Calculated properties

[harmonic transition-state theory on RPBE//rev-vdW-DF2] cyclo[C(CH₃)(SiI)CHCHCHCH]* → (MeCp)* + SiI* on the Sc/Si-terminated ScSi(010) surface (c < a < b setting) (remark: the path may rise further; the barrier may be far too high, as the path may not begin at the reactant's lowest pose; only an estimate, as no saddle converged; further bonds break past the saddle): log10 of the forward rate constant in s⁻¹ (200 °C) = 4.1, log10 of the forward rate constant in s⁻¹ (300 °C) = 5.7, log10 of the forward rate constant in s⁻¹ (400 °C) = 6.8, log10 of the backward rate constant in s⁻¹ (300 °C, per site at unit coverages) = -22.5
[r²SCAN ΔSCF on r²SCAN+rVV10 geometries] clean (010) face of orthorhombic NiSi (Pnma, shortest axis b), Ga atom (bonded to 3 Cl, and to Si of the surface) of intact adsorbed GaCl3, surface coverage 0.89 nm⁻² (remark: its lab check passed, but had no case like this; the thin slab distorts; the surface is metastable, as it has a lower form; partly dissociated, with a bond stretched by over 18%; its calibration, in a metal, may not carry over; at best metastable, as a reacted form is lower): core-level Ga 2p3/2 binding energy (from the Fermi level, calibrated to one measured line) = 1117.50 eV
[HSE06] zinc-blende ZnSe (space group F-43m), Pb-for-Zn substitution, ground-state structure at each charge state q (remark: not checked against measurements): transition level above the valence band top at a hydrostatic volume change of -1.5% (+2/+1) = 0.422 eV, transition level above the valence band top at a hydrostatic volume change of +1.5% (+2/+1) = 0.426 eV, transition level above the valence band top at -2% biaxial strain in the (001) plane (+2/+1) = 0.361 eV, transition level above the valence band top at +2% biaxial strain in the (001) plane (+2/+1) = 0.327 eV, transition level above the valence band top at -1% strain under uniaxial stress along [110] (+2/+1) = 0.377 eV, transition level above the valence band top at +1% strain under uniaxial stress along [110] (+2/+1) = 0.397 eV
[r²SCAN ΔSCF on r²SCAN+rVV10 geometries] (OH + H)/Si(100)-(2×1) (one pair per dimer, all OH on one side of the row), I atom (bonded to Ti; one of 4 alike) of intact adsorbed TiI4, surface coverage 0.85 nm⁻² (remark: not checked against measurements; the surface is metastable, as it has a lower form): initial-state part of the I 3d5/2 shift (relative to I bonded to Ti in gaseous titanium tetraiodide) = -0.81 eV
[ωB97M-V/C-PCM//B3LYP-D4] wet-etch step in which H₃PO₄ in water breaks the Ti-O bond of the TiO₂ cluster model Ti(OH)₃-OTi(OH)₃, 2 additional explicit water molecules, 1 M etchant, pathway in which the metal first binds the incoming group (remark: this method missed its lab check; B3LYP-D4 and ωB97M-V disagree, so the saddle may be misplaced; the metal has fewer neighbors than in many solids, so may react far more easily than its film; the metal may hold too few waters; ωB97M-V's barriers on metals are below measured ones; forms with a further bridge, which can be much lower, were left out): Gibbs energy barrier at 25 °C (largest rise from the reactants or any minimum reached first, even off the path) = 51.0 kJ/mol, log10 of the Eyring rate per bond in s⁻¹ (25 °C, 1 mol/L of etchant) = 3.9
[HSE06-D3(BJ)//r²SCAN+rVV10] clean GaAs(111)A-2×2, neutral Ge atom on Ga's site, 1.66 nm² cell (remark: r2SCAN+rVV10 missed its lab check): segregation energy from the fifth atomic layer to the top atomic layer (negative if favourable) = -0.26 eV, segregation energy from the fifth atomic layer to the third atomic layer (negative if favourable) = -0.27 eV
[HISS] Al on Hf's site near the interface of amorphous HfO2 on amorphous Al2O3, 2.2 Å into the amorphous HfO2 from interface 2, at a site bonded to 6 O (remark: one site in one model; a metastable level in HSE06; involves a charge at which the stack's own anions bond to each other; not converged with the cell's size; the same calculation in HSE06 missed its lab check): transition level above valence band of amorphous HfO2 (+1/0) = 2.19 eV
[r2SCAN] tetragonal copper dialuminide (CuAl₂) (space group I4/mcm), cleavage along the (100) plane, C16 structure, cleavage through an atomic plane whose atoms are apportioned to both fragments, Al termination on both faces (remark: this cut was chosen for its relaxed work, and a flat one may break fewer bonds): rigid separation energy (at a rigid opening of 0.15 Å) = 0.066 J/m², rigid separation energy (at a rigid opening of 0.3 Å) = 0.250 J/m², rigid separation energy (at a rigid opening of 0.45 Å) = 0.501 J/m², rigid separation energy (at a rigid opening of 0.6 Å) = 0.784 J/m², rigid separation energy (at a rigid opening of 0.65 Å) = 0.880 J/m², rigid separation energy (at a rigid opening of 0.8 Å) = 1.169 J/m²
[r²SCAN ΔSCF on r²SCAN+rVV10 geometries] bare β-Si3N4(0001), surface Si atom (bonded to 3 N, and to C of the adsorbate; 0.2 Å below the adsorbate-free surface's top heavy atom) beside reacted SiHMe3 (split into C2H7Si (on N and Si) and CH3 (on Si)), coverage 0.67 per nm² (remark: its lab check passed, but had no case like this; the surface is metastable, as it has a lower form; other products may be lower): core-level Si 2p3/2 binding energy (from the vacuum level of the adsorbate-free surface, calibrated to one measured line) = 107.14 eV, core-level Si 2p3/2 binding-energy shift (relative to the substrate's own line) = 0.33 eV, initial-state part of the Si 2p3/2 shift (relative to the substrate's own line) = 0.25 eV, final-state (screening) part of the Si 2p3/2 shift (relative to the substrate's own line) = 0.08 eV
[r²SCAN+rVV10 on rev-vdW-DF2 geometries] pristine m-HfO₂(001), ordered monolayer of the phosphonic acid C11H26NO3P (R-PO(OH)2 → RPO3H* + H*, R = 11-aminoundecyl, H* on a surface anion) (remark: not checked against measurements; the surface may rebuild to a lower form; a small difference, which magnifies errors; at one density or more, protons moved, so the layer isn't quite the equation's product; at one density or more, includes a rearrangement of the surface): reaction energy per added molecule (on going from 2.53 to 3.79 per nm², negative if favourable) = -4.1 eV
[HISS] SiO₂ on strained Si₀.₇₅Ge₀.₂₅(001), lattice-matched in-plane to Si, Si dangling bond (backed by two Si and one Ge, a centre of the Pb family) near the interface, 0.9 Å into the Si0.75Ge0.25 from interface 1, total charge 0, reaction: Si-H + H2S → Si-SH + H2 (remark: one path at one site in one model; the reactants have a lower arrangement; not checked against measurements): forward barrier = 1.42 eV
[r²SCAN on r²SCAN+rVV10 geometries] clean Al(111), C atom (in C2H6N; bonded to 3 H and N; one of 2 alike) of reacted Sn(NMe2)4 (split into C6H18N3Sn (on Al) and C2H6N (on Al)), surface coverage 0.91 nm⁻² (remark: other products may be lower): Bader charge of C (ground state) = 0.44 e, Bader charge of C (with the core hole, counting its charge) = -0.76 e, adsorbate's gain of Bader electrons with the core hole (which overstates the charge transfer) = 0.52
[r2SCAN] orthorhombic Rh2 Si1 (space group Pnma), structure type Co₂Si, lattice parameters b < a < c, [010] tensile test under uniaxial stress conditions: Young's modulus (at small strain) = 220 GPa
[HSE06] zinc-blende aluminium arsenide (space group F-43m), Mo-for-Al substitution: zero phonon line (hole capture at charge 0) = 1.13 eV, relaxation energy (hole capture at charge 0) = 0.26 eV, mean phonon energy (hole capture at charge 0) = 34 meV, lower bound on the Huang Rhys factor (hole capture at charge 0) = 7.6, classical barrier to nonradiative capture (hole capture at charge 0) = 0.75 eV, emission peak if radiative (hole capture at charge 0) = 0.88 eV
[LAK ΔSCF on r²SCAN geometries] amorphous InGaZnO_x (In/Ga/Zn molar ratio 2/1/2), In atom (with a share of the trapped electrons; neighbours O at 2.19, 2.20, 2.40 and 2.43 Å; nearest metal Zn at 2.85 Å; 1.94 Å from the defect) at an O vacancy (charge 0; the missing O was bonded to 1 In and 3 Zn; nearest metals Zn at 1.5 Å, In at 1.9 Å, Zn at 2.3 Å, Zn at 2.5 Å and Zn at 3.7 Å) (remark: not checked against measurements; a learned potential made the glass): core-level In 3d binding-energy shift (relative to its element's mean in the defect-free film) = -0.10 eV
[r2SCAN] Ge at the Σ13 (320)[001] symmetric tilt grain boundary in fcc Cu, substituting on the most open Cu site, one solute atom per 0.69 nm² (remark: this method missed its lab check): segregation energy from a substitutional site in bulk Cu (negative if bound) = -0.20 eV
[RPBE-D3//r²SCAN+rVV10] RuCp2 adsorbed on α-quartz SiO2(0001) with 9.7 F per nm², coverage 0.70 × 10¹⁴ cm⁻², molecular state (remark: not checked against measurements): adsorption energy (negative if bound) = -0.32 eV
[HSE06 ΔSCF on r²SCAN geometries] zinc-blende indium monophosphide, defect pair of a missing P atom and a Mg-for-In substitution, charge 0, atom: In with 3 P at 2.60 to 2.66 Å and 1 In at 3.23 Å, 2.1 Å from the defect (remark: such values missed their lab check, which had only other elements; one k-point can split like atoms by about 0.3 eV): core-level In 3d binding-energy shift (relative to the perfect crystal) = 0.01 eV
[LAK on r²SCAN geometries] amorphous Ga-Zn oxide (Ga:Zn = 1:5), Zn atom (bonded to 4 O; to 5 O without the defect; 2.02 Å from the defect) at an O vacancy (charge +2; the missing O was bonded to 4 Zn; nearest metals Zn at 1.9 Å, Zn at 2.0 Å, Zn at 2.3 Å, Zn at 2.4 Å and Ga at 2.9 Å) (remark: such values missed their lab check; a learned potential made the glass): quadrupole coupling C_Q of ⁶⁷Zn = -22.5 MHz
[HSE06 ΔSCF on r²SCAN+rVV10 geometries] wurtzite ZnO(10-10) face after fluorination to 11.9 F atoms per nm², surface Zn atom (bonded to 2 O and F, and to Cl of the adsorbate; 1.2 Å below the adsorbate-free surface's top heavy atom) beside reacted SiH2Cl2 (split into ClFH2Si (with F from the slab, with no bond to the surface) and Cl (on Zn)), surface coverage 0.75 nm⁻² (remark: its lab check passed, but had no case like this; the surface is metastable, as it has a lower form; other products may be lower): core-level Zn 2p3/2 binding-energy shift (relative to the substrate's own line) = 0.32 eV
[RPBE//r²SCAN+rVV10] Ru(10-10) with 1.1 Cl per nm² on its terrace, etch step *RuO2 + *Cl → RuO2Cl(g) (the Ru is an adatom, and takes Cl from the terrace), 0.92 nm² cell (remark: not checked against measurements; its electronic state is in doubt; r2SCAN+rVV10's magnetism here may be an artefact): activation barrier = 0.50 eV, reverse barrier (from the adsorbed products) = -0.02 eV
[r2SCAN] amorphous In-Ga-Zn oxide (In:Ga:Zn = 5:1:6), 11 O atoms (those within 4 Å of the defect) at an O vacancy holding one H (charge +1; as H on metal; the missing O was bonded to 2 In and 2 Zn; nearest metals Zn at 2.0 Å, In at 2.1 Å, In at 2.1 Å, Ga at 3.7 Å and Ga at 3.7 Å) (remark: not checked against measurements; a learned potential made the glass; includes a lasting rearrangement of the glass; without the cell's charged background, about 0.2 eV higher per unit of positive charge): mean initial-state O 1s binding-energy shift (relative to the same atoms without the defect) = -0.01 eV
[B2GP-PLYP-D3(BJ)//ωB97X-D3(BJ)] gas-phase dissociative ionization e⁻ + V(vinyl)4 → V(vinyl)3 + C2H3⁺ + 2 e⁻ (remark: not checked against measurements): thermochemical threshold energy at 0 K = 11.05 eV
[DD-r²SCAN] monoclinic zirconium(IV) oxide (space group P2₁/c), defect pair of a Si-for-Zr substitution and a Cl-for-O substitution, ground-state structure at each charge state q (remark: not checked against measurements): lowest principal value of the elastic dipole (positive if it expands the crystal) (charge +1, Fermi level at the valence band top) = -8.3 eV, middle principal value of the elastic dipole (positive if it expands the crystal) (charge +1, Fermi level at the valence band top) = -0.5 eV, highest principal value of the elastic dipole (positive if it expands the crystal) (charge +1, Fermi level at the valence band top) = 17.0 eV